ordered Ti₀.₅Zr₀.₅S₂ (P3̄m1, trigonal) by PET-OMat-S (machine-learned potential) (remark: doubtful: it includes the strain energy of another functional's geometry) → formation energy -1.37 eV/atom